First-principles data

1. Hf2GaAl3 [R-3m]: DFT-r2SCAN bulk modulus B0 128 GPa
2. trigonal ordered Ba0.5Sr0.5AgZn [P-3m1]: DFT-r2SCAN 11 component of the elastic stiffness tensor in Voigt notation 59.5 GPa, 12 component of the elastic stiffness tensor in Voigt notation 43.0 GPa, 13 component of the elastic stiffness tensor in Voigt notation 27.8 GPa, 33 component of the elastic stiffness tensor in Voigt notation 37.7 GPa, 44 component of the elastic stiffness tensor in Voigt notation 9.5 GPa, 14 component of the elastic stiffness tensor in Voigt notation 0.0 GPa
3. tetragonal MgPt6Sb [P4/mmm]: DFT-r2SCAN mean Bader atomic volume of magnesium 5.0 Å³, mean Bader atomic volume of platinum 17.8 Å³, mean Bader atomic volume of antimony 14.5 Å³
4. La4GaGe2 [I-42d]: DFT-r2SCAN La 5d orbital occupancy per atom 2.0, DOS-weighted average of E − EF over occupied La 5d states -1.52 eV, La 4f orbital occupancy per atom 0.1, DOS-weighted average of E − EF over occupied La 4f states -0.86 eV, Ga 4s orbital occupancy per atom 1.2, DOS-weighted average of E − EF over occupied Ga 4s states -5.49 eV